{"formula": "SnTeO4", "sg": "Cmmm, No. 65", "xc": "MACE-MPA-0+D3(BJ) (machine-learned potential)", "Hill-averaged shear modulus G_H [GPa]": 57.46, "Young's modulus (Voigt–Reuss–Hill average) [GPa]": 155.3, "Poisson's ratio (Voigt–Reuss–Hill average)": 0.352, "longitudinal acoustic velocity (polycrystalline average) [km/s]": 6.296, "polycrystalline transverse sound velocity [km/s]": 3.011, "Θ_D (elastic) [K]": 422.9}
{"formula": "layered hexagonal AlN", "sg": "P63/mmc", "case": "+0.75% biaxial strain in the (10-10) plane", "xc": "DFT (PBE)", "E(ε) − E(0) [meV atom⁻¹]": 1.049, "average in-plane stress (tensile positive) [GPa]": 2.243}
{"formula": "4H-germanium carbide", "sg": "P63mc, No. 186", "case": "relaxed from P63mc", "xc": "hybrid DFT (HSE06)", "calculated band-gap energy [eV]": 3.0}
{"formula": "LaAlNb2O8", "sg": "C2", "xc": "DFT (PBEsol)", "remark": "doubtful", "directional harmonic mean hole mass ⟨1/m_h*⟩⁻¹ [m_0]": 2.323}
{"formula": "Pt4GeSi3", "sg": "Pm, No. 6", "xc": "DFT (r2SCAN)", "remark": "doubtful: it includes the strain energy of another functional's geometry", "ΔE_f [eV atom⁻¹]": -0.6}
{"formula": "antimony tritelluride", "case": "ultrathin sheet", "xc": "hybrid DFT (HSE06)", "ionization potential (IP) [eV]": 5.3}
{"formula": "GaAl3AsSb3", "sg": "Cm, No. 8", "case": "biaxially strained by +1% in the (100) plane", "xc": "GLLB-SC", "directional harmonic mean hole mass ⟨1/m_h*⟩⁻¹ [m_0]": 0.173}
{"formula": "arsenic(III) selenide", "case": "ultrathin sheet, strained +2.4% along both in-plane axes", "xc": "DFT (PBEsol)", "remark": "without LO-TO splitting", "highest Γ-point phonon frequency [cm-1]": 288}